Computed values

formula & space group & theory & per-atom electron population of the occupied O(2p) states & centroid of the occupied O 2p PDOS (E$_{VBM}$ = 0) [eV] \\
\hline
Sr2NiUO6 & P21/c & r²SCAN+U & 4.9 & -2.52 \\